Simulation summary

Compound  Space group  Theory  Hull distance [meV/atom]  Crystal binding energy relative to isolated atoms [eV atom⁻¹]  Density ρ [g cm⁻³]  Formation energy with SOC [eV atom⁻¹]
Na4PtIn3O8  No. 12  r2SCAN  65  4.13  6.43  -1.638